DFT results

a WRh$_2$(001) slab (space group I4$_1$/amd) (22.9 Å film) was studied in LDA (remark: doubtful: it includes the strain energy of another functional's geometry), where its surface energy per unit area equals 3.63 J/m2.